Crystal  Symmetry  System  Functional  Remark  Result
MgCd  Pmma, orthorhombic  relaxed using the r2SCAN functional, b the shortest axis and c the longest  HSE06 + Boltzmann transport with a constant relaxation time  the same calculation in r2SCAN missed its lab check on Hall coefficients for a constant mean free path  normal Hall coefficient at 295 K (low field along a, negative for n-type conduction) 0.419 ×10⁻¹⁰ m³/C; ordinary RH at 295 K (H ∥ b, low-field limit, negative if electron-like) 0.554 ×10⁻¹⁰ m³/C; ordinary Hall coefficient R0 in the low-field limit (T = 295 K, H ∥ c, negative for electrons) 2.08 ×10⁻¹⁰ m³/C; orientationally averaged weak-field ordinary Hall coefficient at 295 K 1.02 ×10⁻¹⁰ m³/C
reduced-density amorphous InGaZnO4 (ρ = 5.53 g cm⁻³)  -  O atom (neighbours Ga at 1.87 Å (which has 4 O), Zn at 1.88 Å (4 O), Ga at 2.07 Å (5 O), Zn at 2.20 Å (4 O)), sample 2, generated by quenching, no defect introduced, smeared by 1 eV, energy axis anchored to the peak position measured for ZnO  r2SCAN with a full core hole  not checked against measurements; a learned potential made the glass  absolute height of the 1st of 2 peaks in the oxygen K-edge absorption spectrum 1.29 Mb; O K-edge XAS peak cross-section (peak 2 of 2) 0.54 Mb
LiGa  Fd-3m  r2SCAN structure  DFT-PBEsol  -  ρλ at constant λ 40.8 ×10⁻¹⁶ Ω m²
HfSi  Pnma  randomly placed Hf vacancies, 6.2 per 100 lattice sites, or 12% of the Hf sites, atoms at rest, averaged over directions  PBEsol + Kubo-Greenwood  not checked against measurements; spin-orbit coupling, which is left out, would probably raise it  residual resistivity ρ0 181 μΩ-cm; residual resistivity per unit defect concentration 29 μΩ cm per % of sites
substitutional In impurity at a lattice site 4.6 Å beneath the (110) surface of Ta  -  -  r2SCAN+rVV10 on rescaled rev-vdW-DF2 geometries  the same calculation in rev-vdW-DF2 missed its lab check on pure metals  substitutional impurity formation energy (μ_In set by gaseous InH3 minus 3/2 H2, μ_Ta by bulk solid Ta) -2.08 eV
substitutional Rh on the Mo site in amorphous MoN  -  averaged over sites  RPBE on r2SCAN geometries  not checked against measurements; a learned potential made the glass; only 2 sites gave a value; sites were chosen for an easy hop of the host's atom  binding energy of the solute–V_Mo pair at neighbouring sites (positive = bound) 0.25 eV; ΔQ relative to Mo self-diffusion (ΔEm − Eb, vacancy mechanism, Eb > 0 for attraction) -0.86 eV
gaseous Mo(CO)2(NH3)  -  name: amminedicarbonylmolybdenum  ωB97M-V//ωB97X-D3(BJ)  a ground state's spin is unsure  Mo 4d character of the vertically ionized orbital 79 %; O 2p character of the vertically ionized orbital 11 %; C 2p character of the vertically ionized orbital 8 %; RMS radius of the orbital vacated by vertical ionization 1.6 Å
rock salt Al0.75Sc0.25N with Ti on 18.8% of the cation sites and compensating vacancies on 6.25% of the cation sites  -  stress-free, one quasi-random Al24Sc12Ti9N48 cell  r2SCAN+rVV10  -  mean Bader charge on Al atoms 2.53 e; mean Bader charge on Sc atoms 1.89 e; mean Bader charge on Ti atoms 2.06 e; mean Bader charge on N atoms -2.12 e
HBr adsorbed on Ru(0001)-(2×2)-O with 0.25 ML O in hcp hollows  -  molecularly adsorbed at 0.99 per nm²  r2SCAN+rVV10  at best metastable, as a reacted form is lower in r2SCAN+rVV10  surface deformation energy 0.04 eV; adsorbate strain energy (distortion/interaction analysis) 0.02 eV; interaction energy between the distorted adsorbate and distorted surface -0.90 eV; non-local dispersion part of the adsorption energy -0.26 eV; ΔZPVE upon adsorption 0.04 eV; highest harmonic wavenumber of the adsorbate 2251 cm⁻¹
SiO2 (amorphous)  -  reaction Si-O + HCl → Si-Cl + H-O of one molecule with one Si-O bond, mean of representative bonds, n = 3  PBE0-D3(BJ) on r2SCAN+rVV10 geometries  the same calculation in r2SCAN+rVV10 missed its lab check on reaction energies; a learned potential made the glass; at some sites the attacked bond doesn't fully break  product-state energy with the free molecule plus empty glass as the zero of energy (negative = more stable) 1.15 eV
gas-phase dissociative ionization e⁻ + PMe2 → PMe⁺ + CH3 + 2 e⁻  -  -  PBE0-D3(BJ)//ωB97X-D3(BJ)  not checked against measurements  reaction threshold energy from thermochemistry at 0 K 11.77 eV
vapor-phase oxidative addition reaction between Rh(acac)(CO) and CH4 yielding RhH(acac)(CH3)(CO)  -  acac: acetylacetonate  ωB97X-D3(BJ)  a species has a lower, rearranged form  interatomic distance of the former C–H bond in the product 2.38 Å; Mayer bond index for the cleaved C-H bond in the product 0.05; r_Rh–C (new bond, product geometry) 2.04 Å; Rh-C Mayer BO (bond formed, product) 1.02; r_Rh–H (new bond, product geometry) 1.50 Å; Rh-H Mayer BO (bond formed, product) 0.96